Simulation summary

1. Sc4InN5 (space group R-3m): MACE-MPA-0 (machine-learned potential) formation energy per atom -1.50 eV per atom